{"compound": "Si-I", "system": "Sn-vacancy complex, spin-1/2 defect with charge -1, near-C_2h configuration", "method": "r2SCAN on HSE06 geometries", "remark": "sensitive to the k-mesh", "net spin magnetization summed over all Si sites [electrons]": 1.01, "net spin magnetization summed over all Sn sites [electrons]": -0.01}